First-principles data

- beta-tin Si (space group I41/amd), -2.4% uniaxial strain along [110]: PET-OMAD-S (machine-learned potential) lowest ω_opt(Γ) (< 0 if imaginary) 144.1 cm^-1
- GaAl2Bi3 (space group P3m1), on the lattice of GaAl2Sb3: PET-MAD-S 1.6 (machine-learned potential) bulk modulus K 65 GPa
- Sn3GeO8 (space group R-3, No. 148): PBEsol average volume per atom 11 Å³/atom
- HgZn2STe2 (space group P3m1, No. 156): Stillinger-Weber (force field) average volume per atom 27 Å³/atom
- TaNb2VO10 (space group Pm, No. 6): HSE06 calculated lowest direct band-gap energy E_dir 3.190 eV
- TaNb2CN2 (space group C2/m): PBE average volume per atom 11 Å³/atom
- MnNiP (space group P-62m, No. 189), biaxially strained by -0.8% in the (0001) plane: PBE a-axis length 5.812 Å, c 3.487 Å, ρ 7.062 g/cm^3, avg. NN distance r_NN 2.246 Å, min. Mn–1NN distance 2.321 Å, d_max from Mn to its first coordination shell 2.682 Å
- RbSn2PCl6 (space group P4/mmm, No. 123): PBEsol average volume per atom 30 Å³/atom
- LiAgO (space group R3m): SevenNet-0 (machine-learned potential) heat of formation -0.8 eV per atom
- MoRu2Al (space group Fm-3m, No. 225): r²SCAN+rVV10 lowest ω_opt(Γ) (< 0 if imaginary) 153.2 cm^-1
- In2Ga2SeTe3 (space group Fmm2): PET-MAD-S 1.6 (machine-learned potential) heat of formation -0.4 eV per atom
- Pb5GeSi2 (space group Cm, No. 8): revPBE+D3(BJ) electronic density of states near the Fermi level (within about 0.2 eV) 0.166 states/eV per atom